First-principles data

Formula  Case  Functional  Remark  Result
amorphous Ga2O3  O atom (bonded to 3 Ga; 3.20 Å from the defect) at an O vacancy holding one H (charge +1; as H on metal; the missing O was bonded to 3 Ga; nearest metals Ga at 1.7 Å, Ga at 2.5 Å, Ga at 2.6 Å, Ga at 3.6 Å and Ga at 3.6 Å)  r²SCAN  not checked against measurements; a learned potential made the glass; includes a lasting rearrangement of the glass; without the cell's charged background, about 0.2 eV higher per unit of positive charge; with the core hole its sign may differ  initial-state O 1s binding-energy shift (relative to its element's mean in the defect-free film) 0.13 eV; initial-state O 1s binding-energy shift (relative to the same atom without the defect) 0.11 eV
amorphous 3:1:1 indium-gallium-zinc oxide  O atom (bonded to 3 In; 2.85 Å from the defect) at an O vacancy (charge +2; the missing O was bonded to 2 In, 1 Ga and 1 Zn; nearest metals Zn at 2.1 Å, In at 2.5 Å, In at 2.5 Å, Ga at 2.7 Å and In at 3.5 Å)  r²SCAN  not checked against measurements; a learned potential made the glass; includes a lasting rearrangement of the glass; without the cell's charged background, about 0.2 eV higher per unit of positive charge; with the core hole its sign may differ  initial-state O 1s binding-energy shift (relative to its element's mean in the defect-free film) 0.00 eV; initial-state O 1s binding-energy shift (relative to the same atom without the defect) 0.49 eV
amorphous Ga-Zn oxide (Ga:Zn = 1:5)  O atom (bonded to 1 Ga and 2 Zn; 3.83 Å from the defect) at interstitial H (charge -1; as a hydroxyl; nearest metals Zn at 2.4 Å, Zn at 2.4 Å, Zn at 2.4 Å, Ga at 2.9 Å and Zn at 2.9 Å)  r²SCAN  not checked against measurements; a learned potential made the glass; metals trap two of the electrons, and in HSE06 such forms are almost never as stable as charge +1; without the cell's charged background, about 0.2 eV higher per unit of positive charge; with the core hole its sign may differ  initial-state O 1s binding-energy shift (relative to its element's mean in the defect-free film) -0.39 eV; initial-state O 1s binding-energy shift (relative to the same atom without the defect) -0.18 eV
amorphous In-Ga-Zn oxide (In:Ga:Zn = 1:1:2)  O atom (bonded to 1 In and 3 Zn; 3.62 Å from the defect) at an O vacancy (charge +2; the missing O was bonded to 2 In and 1 Ga; nearest metals In at 2.2 Å, Ga at 2.5 Å, In at 2.5 Å, Zn at 3.4 Å and In at 3.9 Å)  r²SCAN  not checked against measurements; a learned potential made the glass; includes a lasting rearrangement of the glass; without the cell's charged background, about 0.2 eV higher per unit of positive charge; with the core hole its sign may differ  initial-state O 1s binding-energy shift (relative to its element's mean in the defect-free film) 0.23 eV; initial-state O 1s binding-energy shift (relative to the same atom without the defect) -0.12 eV
amorphous In-Ga-Zn oxide (In:Ga:Zn = 1:3:2)  O atom (bonded to 1 In and 3 Zn; 2.99 Å from the defect) at an O vacancy holding one H (charge -1; as H on metal; the missing O was bonded to 2 In and 1 Ga; nearest metals Ga at 1.8 Å, In at 1.8 Å, In at 2.0 Å, Ga at 3.2 Å and Ga at 3.2 Å)  r²SCAN  not checked against measurements; a learned potential made the glass; it may ionize in a larger cell; metals trap two of the electrons, and in HSE06 such forms are almost never as stable as charge +1; without the cell's charged background, about 0.2 eV higher per unit of positive charge; with the core hole its sign may differ  initial-state O 1s binding-energy shift (relative to its element's mean in the defect-free film) -0.29 eV; initial-state O 1s binding-energy shift (relative to the same atom without the defect) -0.06 eV
non-crystalline In-Zn oxide of metal composition In:Zn = 1:1  O atom (bonded to 3 In and 1 Zn; 3.15 Å from the defect) at interstitial H (charge +1; as a hydroxyl; nearest metals Zn at 2.5 Å, In at 2.6 Å, In at 2.6 Å, Zn at 2.6 Å and Zn at 2.9 Å)  r²SCAN  not checked against measurements; a learned potential made the glass; includes a lasting rearrangement of the glass; without the cell's charged background, about 0.2 eV higher per unit of positive charge; with the core hole its sign may differ  initial-state O 1s binding-energy shift (relative to its element's mean in the defect-free film) 0.09 eV; initial-state O 1s binding-energy shift (relative to the same atom without the defect) 0.09 eV
underdense amorphous InGaZnO4 of density 4.75 g/cm³  O atom (bonded to 2 In and 1 Zn; 3.92 Å from the defect) at interstitial H (charge +1; as a hydroxyl; nearest metals Ga at 2.6 Å, In at 2.8 Å, Ga at 2.9 Å, Zn at 3.0 Å and Zn at 3.4 Å)  r²SCAN  not checked against measurements; a learned potential made the glass; without the cell's charged background, about 0.2 eV higher per unit of positive charge; with the core hole its sign may differ  initial-state O 1s binding-energy shift (relative to its element's mean in the defect-free film) 0.18 eV; initial-state O 1s binding-energy shift (relative to the same atom without the defect) 0.11 eV
amorphous 2:2:1 indium-gallium-zinc oxide  O atom (bonded to 1 In and 2 Ga; 3.96 Å from the defect) at interstitial H (charge -1; as H on metal; nearest metals In at 1.7 Å, In at 3.1 Å, In at 3.2 Å, Ga at 3.4 Å and Ga at 3.5 Å)  r²SCAN  not checked against measurements; a learned potential made the glass; usually not the lowest form at this charge; includes a lasting rearrangement of the glass; without the cell's charged background, about 0.2 eV higher per unit of positive charge; with the core hole its sign may differ  initial-state O 1s binding-energy shift (relative to its element's mean in the defect-free film) 0.49 eV; initial-state O 1s binding-energy shift (relative to the same atom without the defect) 0.23 eV
amorphous In-Ga oxide (In:Ga = 3:1)  O atom (neighbours Ga at 1.86 Å (which has 4 O), Ga at 1.88 Å (4 O), In at 2.43 Å (6 O)), defect-free, quenched sample 2  r²SCAN  not checked against measurements; a learned potential made the glass  initial-state O 1s binding-energy shift (relative to its element's mean in the defect-free film) 0.22 eV
amorphous 1:1:4 indium-gallium-zinc oxide  O atom (of a hydroxyl; neighbours Zn at 2.06 Å (which has 3 O), In at 2.27 Å (6 O), In at 2.34 Å (6 O); H at 0.968 Å; 0.97 Å from the defect) at interstitial H (charge -1; as a hydroxyl; nearest metals Zn at 2.3 Å, In at 2.6 Å, Ga at 2.7 Å, In at 2.8 Å and Ga at 2.8 Å)  r²SCAN  not checked against measurements; a learned potential made the glass; it may ionize in a larger cell; metals trap two of the electrons, and in HSE06 such forms are almost never as stable as charge +1; without the cell's charged background, about 0.2 eV higher per unit of positive charge; with the core hole its sign may differ  initial-state O 1s binding-energy shift (relative to its element's mean in the defect-free film) 0.99 eV; initial-state O 1s binding-energy shift (relative to the same atom without the defect) 0.74 eV
amorphous In-Zn oxide (In:Zn = 1:2)  O atom (neighbours Zn at 2.02 Å (which has 4 O), Zn at 2.06 Å (4 O), Zn at 2.09 Å (4 O), In at 2.12 Å (5 O); 2.34 Å from the defect) at an O vacancy (charge +2; the missing O was bonded to 3 In and 2 Zn; nearest metals Zn at 2.2 Å, In at 2.4 Å, In at 2.4 Å, Zn at 2.4 Å and In at 2.6 Å)  r²SCAN  not checked against measurements; a learned potential made the glass; without the cell's charged background, about 0.2 eV higher per unit of positive charge; with the core hole its sign may differ  initial-state O 1s binding-energy shift (relative to its element's mean in the defect-free film) 0.60 eV; initial-state O 1s binding-energy shift (relative to the same atom without the defect) 1.00 eV
non-crystalline In-Zn oxide of metal composition In:Zn = 2:1  O atom (bonded to 4 In; 3.08 Å from the defect) at an O vacancy holding one H (charge +1; as H on metal; the missing O was bonded to 4 In; nearest metals In at 2.1 Å, In at 2.2 Å, In at 2.6 Å, In at 3.0 Å and In at 3.5 Å)  r²SCAN  not checked against measurements; a learned potential made the glass; without the cell's charged background, about 0.2 eV higher per unit of positive charge; with the core hole its sign may differ  initial-state O 1s binding-energy shift (relative to its element's mean in the defect-free film) 0.47 eV; initial-state O 1s binding-energy shift (relative to the same atom without the defect) 0.01 eV
amorphous 2:3:1 indium-gallium-zinc oxide  O atom (bonded to 3 In and 1 Ga; to 2 In and 1 Ga without the defect; 2.85 Å from the defect) at an O vacancy (charge 0; the missing O was bonded to 1 In and 2 Ga; nearest metals In at 1.4 Å, Ga at 2.0 Å, Ga at 2.5 Å, Zn at 3.5 Å and Ga at 3.5 Å)  r²SCAN  not checked against measurements; a learned potential made the glass; with the core hole its sign may differ  initial-state O 1s binding-energy shift (relative to its element's mean in the defect-free film) -0.47 eV; initial-state O 1s binding-energy shift (relative to the same atom without the defect) 0.20 eV
non-crystalline In-Ga oxide of metal composition In:Ga = 1:2  O atom (bonded to 1 In and 2 Ga; 3.05 Å from the defect) at an O vacancy (charge +2; the missing O was bonded to 2 In and 1 Ga; nearest metals Ga at 2.1 Å, In at 2.4 Å, In at 2.7 Å, Ga at 3.0 Å and Ga at 3.4 Å)  r²SCAN  not checked against measurements; a learned potential made the glass; without the cell's charged background, about 0.2 eV higher per unit of positive charge; with the core hole its sign may differ  initial-state O 1s binding-energy shift (relative to its element's mean in the defect-free film) 1.15 eV; initial-state O 1s binding-energy shift (relative to the same atom without the defect) 0.66 eV
amorphous In-Ga-Zn oxide (In:Ga:Zn = 2:1:2)  interstitial H (charge -1; with two electrons trapped on metals)  r²SCAN  not checked against measurements; a learned potential made the glass; without the cell's charged background, about 0.2 eV higher per unit of positive charge; with the core hole its sign may differ; most sites may ionize in a larger cell; some sites aren't minima in HSE06; most sites include a lasting rearrangement of the glass; most sites are probably less stable than at charge +1  initial-state O 1s binding-energy shift (averaged over the O other than a hydroxyl's within 4 Å of the defect, relative to the same atoms without it, mean over 16 sites) -0.04 eV; initial-state O 1s binding-energy shift (averaged over the O other than a hydroxyl's within 4 Å of the defect, relative to the same atoms without it, lowest of 16 sites) -0.17 eV; initial-state O 1s binding-energy shift (averaged over the O other than a hydroxyl's within 4 Å of the defect, relative to the same atoms without it, highest of 16 sites) 0.24 eV
amorphous In-Ga-Zn oxide (In:Ga:Zn = 4:2:3)  O atom (bonded to 4 In; 3.96 Å from the defect) at interstitial H (charge -1; as a hydroxyl; nearest metals Zn at 2.4 Å, Zn at 2.4 Å, Ga at 2.5 Å, Zn at 2.6 Å and Ga at 2.8 Å)  r²SCAN  not checked against measurements; a learned potential made the glass; it may ionize in a larger cell; metals trap two of the electrons, and in HSE06 such forms are almost never as stable as charge +1; without the cell's charged background, about 0.2 eV higher per unit of positive charge; with the core hole its sign may differ  initial-state O 1s binding-energy shift (relative to its element's mean in the defect-free film) 0.18 eV; initial-state O 1s binding-energy shift (relative to the same atom without the defect) -0.18 eV
amorphous 2:1:1 indium-gallium-zinc oxide  O atom (bonded to 2 In and 1 Ga; 2.94 Å from the defect) at an O vacancy (charge +2; the missing O was bonded to 1 In and 2 Ga; nearest metals Ga at 2.3 Å, In at 2.5 Å, Ga at 2.6 Å, In at 3.1 Å and In at 3.6 Å)  r²SCAN  not checked against measurements; a learned potential made the glass; without the cell's charged background, about 0.2 eV higher per unit of positive charge; with the core hole its sign may differ  initial-state O 1s binding-energy shift (relative to its element's mean in the defect-free film) -0.45 eV; initial-state O 1s binding-energy shift (relative to the same atom without the defect) -0.30 eV
amorphous In-Ga-Zn oxide (In:Ga:Zn = 10:1:1)  O atom (bonded to 2 In and 1 Zn; 3.31 Å from the defect) at an O vacancy holding two H (charge +2; as one H on metal and a hydroxyl; the missing O was bonded to 3 In and 1 Zn; nearest metals In at 1.9 Å, In at 2.3 Å, Zn at 2.6 Å, In at 2.8 Å and In at 3.4 Å)  r²SCAN  not checked against measurements; a learned potential made the glass; without the cell's charged background, about 0.2 eV higher per unit of positive charge; with the core hole its sign may differ  initial-state O 1s binding-energy shift (relative to its element's mean in the defect-free film) -0.59 eV; initial-state O 1s binding-energy shift (relative to the same atom without the defect) -0.07 eV
amorphous 3:2:1 indium-gallium-zinc oxide  O atom (bonded to 2 In and 1 Ga; 2.87 Å from the defect) at an O vacancy holding two H (charge 0; as two H on metals; the missing O was bonded to 2 In, 1 Ga and 1 Zn; nearest metals Zn at 1.9 Å, Ga at 2.1 Å, In at 2.5 Å, In at 3.1 Å and In at 3.6 Å)  r²SCAN  not checked against measurements; a learned potential made the glass; with the core hole its sign may differ  initial-state O 1s binding-energy shift (relative to its element's mean in the defect-free film) -0.26 eV; initial-state O 1s binding-energy shift (relative to the same atom without the defect) 0.09 eV
amorphous Ga-Zn oxide (Ga:Zn = 5:1)  O atom (bonded to 2 Ga and 1 Zn; 3.89 Å from the defect) at interstitial H (charge -1; as a hydroxyl; nearest metals Ga at 2.4 Å, Ga at 2.6 Å, Ga at 2.6 Å, Ga at 2.8 Å and Zn at 2.8 Å)  r²SCAN  not checked against measurements; a learned potential made the glass; it may ionize in a larger cell; metals trap two of the electrons, and in HSE06 such forms are almost never as stable as charge +1; includes a lasting rearrangement of the glass; without the cell's charged background, about 0.2 eV higher per unit of positive charge; with the core hole its sign may differ  initial-state O 1s binding-energy shift (relative to its element's mean in the defect-free film) 0.28 eV; initial-state O 1s binding-energy shift (relative to the same atom without the defect) 0.08 eV
non-crystalline In-Ga oxide of metal composition In:Ga = 1:5  O atom (bonded to 3 Ga; 3.49 Å from the defect) at an O vacancy holding two H (charge +2; as one H on metal and a hydroxyl; the missing O was bonded to 3 Ga; nearest metals Ga at 2.0 Å, Ga at 2.2 Å, Ga at 2.6 Å, Ga at 3.2 Å and Ga at 3.4 Å)  r²SCAN  not checked against measurements; a learned potential made the glass; without the cell's charged background, about 0.2 eV higher per unit of positive charge; with the core hole its sign may differ  initial-state O 1s binding-energy shift (relative to its element's mean in the defect-free film) 0.90 eV; initial-state O 1s binding-energy shift (relative to the same atom without the defect) -0.23 eV
amorphous 1:2:1 indium-gallium-zinc oxide  O atom (of a hydroxyl; neighbours Zn at 2.03 Å (which has 4 O), Zn at 2.05 Å (4 O), Zn at 2.17 Å (3 O); H at 0.966 Å; 0.97 Å from the defect) at an O vacancy holding two H (charge +2; as one H on metal and a hydroxyl; the missing O was bonded to 1 In, 2 Ga and 1 Zn; nearest metals Zn at 1.8 Å, In at 2.0 Å, Ga at 2.4 Å, Ga at 2.8 Å and Ga at 3.2 Å)  r²SCAN  not checked against measurements; a learned potential made the glass; includes a lasting rearrangement of the glass; without the cell's charged background, about 0.2 eV higher per unit of positive charge; with the core hole its sign may differ  initial-state O 1s binding-energy shift (relative to its element's mean in the defect-free film) 1.38 eV; initial-state O 1s binding-energy shift (relative to the same atom without the defect) 2.10 eV
non-crystalline Ga-Zn oxide of metal composition Ga:Zn = 1:2  O atom (bonded to 1 Ga and 2 Zn; 3.61 Å from the defect) at an O vacancy (charge +2; the missing O was bonded to 2 Ga and 2 Zn; nearest metals Zn at 1.6 Å, Zn at 2.1 Å, Ga at 2.4 Å, Ga at 2.9 Å and Zn at 3.1 Å)  r²SCAN  not checked against measurements; a learned potential made the glass; includes a lasting rearrangement of the glass; without the cell's charged background, about 0.2 eV higher per unit of positive charge; with the core hole its sign may differ  initial-state O 1s binding-energy shift (relative to its element's mean in the defect-free film) -0.69 eV; initial-state O 1s binding-energy shift (relative to the same atom without the defect) -0.09 eV
amorphous 4:1:1 indium-gallium-zinc oxide  O atom (bonded to 2 In and 1 Zn; 2.89 Å from the defect) at an O vacancy (charge +2; the missing O was bonded to 3 In and 1 Zn; nearest metals In at 2.4 Å, In at 2.4 Å, In at 2.5 Å, Zn at 2.5 Å and Zn at 3.2 Å)  r²SCAN  not checked against measurements; a learned potential made the glass; without the cell's charged background, about 0.2 eV higher per unit of positive charge; with the core hole its sign may differ  initial-state O 1s binding-energy shift (relative to its element's mean in the defect-free film) 0.22 eV; initial-state O 1s binding-energy shift (relative to the same atom without the defect) 0.34 eV